As measured, Cu3Sn (ε) has a formation enthalpy of -33 kJ/mol (298 K). At the MACE-MPA-0 (machine-learned potential) level, Cu3Sn (I4/mmm) shows a formation energy of 0.0 eV per atom.